When a Mo atom (bonded to O and 4 Cl, and to O of the surface) of intact adsorbed MoOCl4 on hydroxylated anatase TiO2(001) slab with 4.7 terminally bound OH per nm² of surface (areal coverage of 0.78 per square nanometer) is calculated with HSE06 ΔSCF on r2SCAN+rVV10 geometries (remark: not checked against measurements; the real surface's full reconstruction is left out; less sure, as electrons probably drifted into a level that the hole pulls down; less sure for a transition metal in a compound), the Mo 3d5/2 core-electron binding energy shift (ΔCEBE) from Mo attached to O and 4 Cl in gaseous MoOCl4 is -1.24 eV.

We ran PBEsol ΔSCF on r2SCAN+rVV10 geometries on a Mo atom (in Cl4Mo; bonded to 4 Cl, and to 3 Ti of the surface) of the adsorbed product of the step MoCl5 → MoCl4* + Cl* on bare Ti(0001) (coverage 0.84 per nm²) (remark: not checked against measurements; the product may have lower forms; less sure for a transition metal in a compound) and found that its Mo 3d5/2 core-level shift vs. Mo bonded to 6 C in gaseous molybdenum hexacarbonyl (adsorbate-free surface work function added) is -2.92 eV.